DFT results

Compound & Symmetry & System & Functional & Remark & Work function Φ [eV] \\
\hline
TaSn$_2$Se$_6$ & - & neutral vacant Se site (Va$_\text{Se}$) (next to 1 Sn and 2 Ta) in a sheet, 27-site supercell & PBEsol & - & 4.94 \\
Co$_2$Ge(100) surface & Pnma & d$_{slab}$ = 9.9 Å & HISS & - & 4.56 \\
Ta$_3$NbC(110) surface & C2/m & d$_{slab}$ = 9.4 Å & PBEsol & - & 3.64 \\
Y$_3$ZnGa$_2$(10-10) surface & P-3m1 & d$_{slab}$ = 4.3 Å & LDA & - & 3.41 \\
CoFe2Se4 & C2/m & (010) surface, 8.7 Å film & PBEsol & - & 4.91 \\
NbFe2Te3 & P21/m & sheet, 1 layer & LDA & - & 4.59 \\
FeNb$_2$S$_6$ & - & S-site Se (Se$_\text{S}$) (site 1 of 3) in a sheet, 1 out of 18 & r²SCAN & doubtful & 5.60 \\
Zr$_3$NbPd$_2$ & - & (110) thin film, ~10 Å slab cut parallel to {110} of the cubic parent structure, with Cu occupying the outermost Pd sites & PBEsol & - & 3.93 \\
VAu(010) surface & P2$_1$/m & d$_{slab}$ = 8.2 Å & PBEsol+D3(BJ)-ATM & - & 4.34 \\
Ru4AuAl5 & P4/mmm & (110) surface, 4.3 Å film & LDA & - & 4.87 \\
AuBi$_2$As & - & (11-20) thin film, thickness t ≈ 10 Å (ordered-cell indices) & r²SCAN & - & 4.37 \\
Mg4ZnSn3 & P4/mmm & (110) surface, 11.3 Å film & r2SCAN+D3(BJ)-ATM & - & 3.89 \\
RhCoP & P4/nmm & (100) surface, 14.0 Å film & HSE06 & - & 4.98 \\
Ba$_4$LaO$_5$(100) surface & I4 & d$_{slab}$ = 8.5 Å & HSEsol & - & 2.42 \\
Mo$_3$N$_2$(10-11) surface & R-3c & d$_{slab}$ = 8.3 Å & BEEF-vdW & - & 4.34 \\
ZrAuIn(10-10) surface & P-62m & d$_{slab}$ = 12.4 Å & r2SCAN+SOC & - & 4.01 \\